Computed values

Ti4CrAlN2 (P-6m2), (11-20) surface plane, 5.9 Å slab by HSE06 (remark: doubtful) -> largest local spin magnetic moment μ_spin 3.875 μB
MgCoZn12 (C2/m), (100) surface plane, 10.4 Å slab by HSE06 -> density of electronic states g(E) within roughly 0.2 eV on either side of the Fermi level 0.229 states/eV per atom
ZnInGeAs3 (Cm), Zn-site Bi, 1 out of 6 by r2SCAN+SOC (remark: doubtful: it includes the strain energy of another functional's geometry) -> substitutional energy 2.5 eV
K2TeBr6 (P21/c), S substituting for Br (site 2 of 3), 1 in 24 by PBEsol -> total magnetic moment per cell 0.994 μB, largest local spin magnetic moment μ_spin 0.211 μB
TaNb2W3 (P4/mmm), (110) surface, 9.1 Å film by HSE06 -> work function 4.8 eV
PdCu4In (F-43m), Zn substituting for Cu, 1 in 16 by HSE06 -> density of electronic states g(E) within roughly 0.4 eV on either side of the Fermi level 0.273 states/eV per atom
RhPdBi4 (P4/mmm) by PBEsol -> lowest zone-centre optic mode frequency (negative when imaginary) 50.33 cm^-1
Hf2CoNi6, (001)-oriented film, roughly 12 angstroms thick, using the ordered phase's crystallographic axes, outermost nickel atoms replaced by palladium by PBEsol -> avg. NN distance rNN 2.486 Å, height difference Δz between the highest and lowest atoms 10.45 Å, substituent–host NN distance in the slab 2.613 Å
Heusler ScNi2Al, (110) surface plane, 6.3 Å slab by r²SCAN -> calculated band gap 0.0 eV
Ti6Pt7Al16 (Fm-3m) by MS-PBEl -> ΔHf -0.9 eV per atom
Ti2MoGe6 (C222), (001) surface, 6.7 Å film by LDA -> density of electronic states g(E) within roughly 0.2 eV on either side of the Fermi level 0.955 states/eV per atom
Hf3ZnGa3 (C2/m) by PBEsol (remark: without LO-TO splitting) -> highest-frequency Γ mode without LO–TO splitting 263 cm^-1
Pd3AuZn4 (P4/mmm) by PBEsol (remark: without LO-TO splitting) -> highest-frequency Γ mode without LO–TO splitting 211 cm^-1
TiV2 (Fd-3m), Ta substituting for Ti, 1 in 8 by r²SCAN -> a 7.091 Å, mean dopant-site bond length (CN = 16) 2.972 Å, change in average atomic volume -0.039 %
ordered In0.8Al0.2As0.6Sb0.4 (R3m), (11-20) surface plane, 6.5 Å slab by HSE06 -> calculated band gap 0.9 eV
Zr3TaSe7Te (Cm), neutral interstitial Te, 36-atom simulation cell by r2SCAN+D3(BJ) -> density of electronic states g(E) within roughly 0.4 eV on either side of the Fermi level 0.262 states/eV per atom
Ca2YCu2 (P4/mbm), Co substituting for Cu, 1 in 12 by r2SCAN+rVV10 -> density of electronic states g(E) within roughly 0.4 eV on either side of the Fermi level 0.705 states/eV per atom
Ta2VO6 (C2/m), (010) surface plane, 5.6 Å slab by TM -> VBM depth below vacuum 2.9 eV
PtTe5 (P2/m) by SevenNet-l3i5 (machine-learned potential) -> bulk modulus 24 GPa
HfNbIn (I4mm), (110) surface, 7.5 Å film by PBEsol -> density of electronic states g(E) within roughly 0.2 eV on either side of the Fermi level 1.354 states/eV per atom
Y6FeSb2 (P-62m) by PBEsol -> density of electronic states g(E) within roughly 0.4 eV on either side of the Fermi level 1.056 states/eV per atom, DOS spin polarization near EF 4.87 %, largest local spin magnetic moment μ_spin 1.287 μB
Ti8Ru3Pd (P4/mmm), neutral Pd vacancy, 48-atom cell by SCAN+rVV10 -> density of electronic states g(E) within roughly 0.4 eV on either side of the Fermi level 0.945 states/eV per atom
LiBaAlF6 (P312), (11-20) surface plane, 7.7 Å slab by HSE06 -> VBM depth below vacuum 9.2 eV
MgAg3Ga3 (R-3), (10-11) surface plane, 12.2 Å slab by OFR2 -> density of electronic states g(E) within roughly 0.2 eV on either side of the Fermi level 0.336 states/eV per atom